DFT results

| crystal | symmetry | system | method | remark | result |
|---|---|---|---|---|---|
| tetragonal FeF₃ | I4₁/amd, No. 141 | Zn_{Fe} defect, 1 in 8 | DFT (r2SCAN) | doubtful: the moment doesn't fit the electron count, so bands are partly filled on this k-mesh | net μ_spin per cell 5.333 μ_B; largest local spin magnetic moment μ_spin 4.158 μ_B |
| Ni₄Au₂Sn₇ | - | thin film exposing the (001) face, about 8 Å thick (on the ordered crystal's own axes), with Pb for the outermost Sn | DFT (r2SCAN) | - | work function 4.49 eV |
| hexagonal Hf₄SbAs₂P | P6̄m2, No. 187 | Pb_{Sb} defect, 1 in 4 | DFT (r2SCAN) | - | density of states within about 0.4 eV of the Fermi energy 0.307 states/eV per atom |
| Mg3RuRh2Sn3 | P-62m | (10-10) surface, 6.5 Å film | DFT (r2SCAN) | - | surface energy σ 1.29 J/m² |
| tetragonal CdSnWO₆ | P4₂nm, No. 102 | (100) surface plane, 7.3 Å film | hybrid DFT (HSE06) | - | theoretical direct band gap 3.919 eV |
| orthorhombic B₆AlInSb₆As₂ | Fmm2, No. 42 | - | DFT (LDA) | - | density of states within about 0.4 eV of the Fermi energy 0.106 states/eV per atom |
| monoclinic HgZn₅Se₃Te₃ | Cm, No. 8 | I_{Te} defect (site 2 of 3), 1 in 9 | hybrid DFT (HSE06) | doubtful | substitution energy E_sub 1.25 eV |
| rhombohedral Y₈P₃Te₄Se | R3̄m, No. 166 | - | hybrid DFT (HSE06) | - | density of states within about 0.4 eV of the Fermi energy 0.310 states/eV per atom |
| rhombohedral Ca₃Ag₂Zn₇ | R3̄m, No. 166 | - | DFT (LDA) | doubtful: it includes the strain energy of another functional's geometry | E_form -0.26 eV per atom |
| tetragonal Pt₅PdCu₄ | P4/mmm, No. 123 | (110) surface plane, 7.7 Å film | r2SCAN+SOC | doubtful: it includes the strain energy of another functional's geometry | surface energy σ 1.98 J/m² |
| TaMoReSe6 | Cm | sheet, 2 layers | r2SCAN+D3(BJ) | - | cleavage energy 0.48 J/m² |
| hexagonal Ti₄Al₃ | P6₃/m, No. 176 | (0001) surface plane, 9.0 Å film | EAM (force field) | - | surface energy σ 1.07 J/m² |
| triclinic Si₇Ge₂Sn₅ | P1, No. 1 | - | SG4 | - | theoretical ε(lowest unoccupied) − ε(highest occupied) 0.000 eV |
| PdRh4Pt3Ag4 | Cm | - | hybrid DFT (HSE06) | - | theoretical energy gap 0.00 eV |
| CsCuBr3 | I4/mmm | (100) surface, 3.7 Å film | hybrid DFT (HSE06) | - | electron affinity (EA) 5.69 eV |
| cubic CsRbHgTe | F4̄3m, No. 216 | Se_{Te} defect, 1 in 8 | DD-PBE0 | - | theoretical widest DOS gap near the Fermi level E_F 2.699 eV; theoretical ε(lowest unoccupied) − ε(highest occupied) 2.699 eV |
| IrPt4Pd3 | C2/m | Zn substituting for Pd (next to 4 Pd and 8 Pt), 1 in 12 | DFT (r2SCAN) | - | a 5.511 Å; cell parameter along the b axis 5.511 Å; unit-cell parameter c 8.329 Å; doped-site bond distance d_avg, averaged over the 12 nearest neighbours 2.754 Å; change in cell volume per atom -0.323 % |
| hexagonal KCuSe | P6₃/mmc, No. 194 | (112̄0) surface plane, 4.1 Å film | hybrid DFT (HSE06) | - | surface energy σ 0.29 J/m² |
| monoclinic Mg₂SeBr₂ | C2/m, No. 12 | - | r2SCAN+D3(BJ) | - | V/N 24.0 Å³ per atom |
| monoclinic Rh₂AsBi | P2₁/c, No. 14 | neutral Va_{As} defect, 32-atom cell | DFT-PBEsol | - | density of states within about 0.4 eV of the Fermi energy 0.554 states/eV per atom |
| stannite Cu₂ZnSnS₄ | - | As_{Cu} defect, 1 in 10 | B3PW91 | - | theoretical widest DOS gap near the Fermi level E_F 1.268 eV; theoretical ε(lowest unoccupied) − ε(highest occupied) 1.268 eV |
| hexagonal NbW₂C₃ | P6̄m2, No. 187 | S_{C} defect (next to 6 W), 1 in 12 | N12 | - | substitution energy E_sub 0.00 eV |
| orthorhombic SrMg₂Pt | Cmcm, No. 63 | (001) surface plane, 8.1 Å film | hybrid DFT (HSE06) | - | work function 3.13 eV |
| trigonal Ta₄W₂Mo₃ | P3̄m1, No. 164 | Hf_{Ta} defect (next to 7 Mo, 4 Ta and 3 W), 6.25% Hf | DFT (r2SCAN) | - | density of states within about 0.4 eV of the Fermi energy 0.651 states/eV per atom |